Task: estimate the PBEsol result for RuAl (CsCl prototype), Σ3 (111)[1-10] symmetric tilt grain boundary, P on Ru site (0.62 nm² per solute atom) (remark: not checked against measurements).
Answer: min E_seg vs. substitutional solute in bulk RuAl (E_seg < 0: segregation favored) -1.81 eV

Task: estimate the r2SCAN result for Mn in place of Ru at the RuAl(110) / TiN(111) (N-terminated) coincidence interface (substituting on the most compressed Ru site, one solute atom per 1.64 nm², matched at 13:21 surface cells, rotated by 11.3°, TiN strained by 1.7% and -1.2%) (remark: not checked against measurements; an idealized interface, with no sites tried inside the TiN).
Answer: E_seg vs. substitutional solute in bulk RuAl (E_seg < 0: segregation favored) -0.37 eV

Q: What does r2SCAN give for S substituting for Ru at the metastable form of the coincidence interface of RuAl(110) with O-terminated α-quartz SiO2(0001) (substitution at the most open Ru site, coverage one solute per 1.26 nm², 10 and 6 surface cells matched, relative rotation 0°, SiO2 strained 1.1% and -1%) (remark: not checked against measurements; an idealized interface, with no sites tried inside the SiO2; the partner has distorted; the clean interface may be only metastable; a lower, rearranged form isn't counted; the host has moments that may be an artifact; the interface was relaxed in a higher electronic state)?
A: The E_seg vs. substitutional solute in bulk RuAl (E_seg < 0: segregation favored) is -4.26 eV.